crystal & symmetry & case & theory & remark & result \\
\hline
PdNiGe & P4/nmm & -0.5% strain applied along the [001] axis & r²SCAN & - & ρλ figure of merit for c-axis transport 29.69 10⁻¹⁶ Ω m²; total energy per atom referenced to zero strain 0.214 meV per atom; stress along the uniaxial loading direction (positive for tension) -1.063 GPa \\
MoIrGe & Imma & - & HSE & - & computed band gap E$_{g}$ 0.00 eV \\
BaCaAg2As2 & P-3m1 & +2% biaxial strain in the (11-20) plane & LDA+SOC & - & volume 23.6 Å3/atom \\
CdGaPSe & R3m & - & GAM & - & compression modulus 52 GPa \\
BaLa2SnO6 & R3 & -3% uniaxial strain along [0001] & r²SCAN & without LO-TO splitting & ω$_{max}$(Γ) 574 cm^-1 \\
InGaMgO$_{4}$ & Imma & - & r²SCAN & - & volume 11.6 Å3/atom \\
GaAl$_{3}$P$_{3}$Sb & Pmm2 & lattice fixed to that of GaAl$_{3}$P$_{3}$As & r²SCAN & doubtful & direction-averaged optical dielectric constant 8.617; n$_{avg}$ (long-wavelength limit, mean over directions) 2.936 \\
CsCaAs & P4/nmm & - & MS2 & - & computed minimum direct band gap 2.175 eV \\
MgCd3S2Se2 & Pm & - & HSE & - & computed band gap E$_{g}$ 2.10 eV \\
gamma′-Fe$_{3}$PtN & - & - & PBEsol+DMFT & - & long-time d-shell moment in the paramagnet (maximum over sites) 2.058 μ_B; largest instantaneous d-shell magnetic moment 2.519 μ_B \\
K$_{2}$GeH$_{6}$ & Fm$\bar{3}$m & - & GGA-PBEsol & - & directionally averaged hole effective mass (harmonic mean) 0.788 m₀; polycrystalline shear modulus in the Voigt-Reuss-Hill approximation 11.57 GPa; polycrystalline Young's modulus (Hill) 28.98 GPa; elastic modulus C$_{11}$ 32.84 GPa; elastic modulus C$_{12}$ 12.87 GPa \\
Ba$_{3}$OTe$_{2}$ & P$\bar{3}$m1 & - & DFT-LDA & doubtful: it includes the strain energy of another functional's geometry & ΔE$_{f}$ -1.94 eV per atom \\